Computed values

- aqueous [TeF(OH)3(H2O)], square pyramidal, singlet: B3LYP-D4/C-PCM with 12 explicit outer waters ⟨d(Te–F)⟩ 2.141 angstrom, average Te–OH bond length 1.993 angstrom, average Te–O distance to the coordinated water molecules 2.668 angstrom, hydrogen-bond number NHB (donor: solute, acceptor: outer waters) 5, number of H-bonds accepted from outer-shell waters 6
- aqueous [TeO2F4]²⁻, octahedral, singlet: B3LYP-D4/C-PCM with 12 explicit outer waters ⟨d(Te–F)⟩ 1.978 angstrom, average Te–O(oxo) bond length 1.853 angstrom, hydrogen-bond number NHB (donor: solute, acceptor: outer waters) 0.00, number of H-bonds accepted from outer-shell waters 6
- aqueous species TeO₂F₃(OH)²⁻, S = 0 state in an octahedral environment: B3LYP-D4/C-PCM with 12 explicit outer waters ⟨d(Te–F)⟩ 1.986 angstrom, average Te–O(oxo) bond length 1.868 angstrom, average Te–OH bond length 1.976 angstrom, hydrogen-bond number NHB (donor: solute, acceptor: outer waters) 1, number of H-bonds accepted from outer-shell waters 7